Computed values

PBE0 predicts that Ca1 La1 Lu1 O4 (Pnma) has a calculated least direct gap of 5.33 eV, a calculated band gap with spin-orbit coupling of 5.31 eV, a density of 6.91 g/cm³ and an energy above competing phases of 83 meV/atom.
HSE06 gives Ba12 Mo1 P11 Sn3 Zn1 (P1) a calculated least direct gap of 0.68 eV.